C28H24N2O4S4 in P-1 | r2SCAN+rVV10 | mean Bader charge on carbon atoms: 0.19 e | mean Bader charge on hydrogen atoms: 0.04 e | mean Bader charge on oxygen atoms: -1.20 e | mean Bader charge on nitrogen atoms: -1.26 e | mean Bader charge on sulfur atoms: 0.30 e
tetragonal La2MgRh3Ga4 intermetallic in P-4m2 | r²SCAN | mean Bader charge on lanthanum atoms: 1.53 e | mean Bader charge on magnesium atoms: 1.51 e | mean Bader charge on rhodium atoms: -1.24 e | mean Bader charge on gallium atoms: -0.21 e
monoclinic potassium thiogallate in C2/c | r²SCAN | mean Bader charge on potassium atoms: 0.84 e | mean Bader charge on gallium atoms: 1.31 e | mean Bader charge on sulfur atoms: -1.08 e
TiBi in P63/mmc | r²SCAN | mean Bader charge on titanium atoms: 1.18 e | mean Bader charge on bismuth atoms: -1.18 e
Y4GaSnN in Cmcm | r²SCAN | mean Bader charge on yttrium atoms: 1.63 e | mean Bader charge on gallium atoms: -2.27 e | mean Bader charge on tin atoms: -2.24 e | mean Bader charge on nitrogen atoms: -2.01 e
tetragonal LaPtBi2 intermetallic in P4/nmm | r2SCAN+rVV10 | mean Bader charge on lanthanum atoms: 1.52 e | mean Bader charge on platinum atoms: -1.00 e | mean Bader charge on bismuth atoms: -0.26 e
tetragonal barium cobalt germanide (BaCo4Ge6) in I-42m | r²SCAN | mean Bader charge on barium atoms: 1.10 e | mean Bader charge on cobalt atoms: -0.21 e | mean Bader charge on germanium atoms: -0.04 e
Sc2WRh5B2 in P4/mbm | r²SCAN | mean Bader charge on scandium atoms: 1.66 e | mean Bader charge on tungsten atoms: 0.69 e | mean Bader charge on rhodium atoms: -0.75 e | mean Bader charge on boron atoms: -0.14 e